RbIF(001) surface (I4/mmm), thickness t = 10.3 Å by DFT-PBEsol → E_surf 1.03 J/m2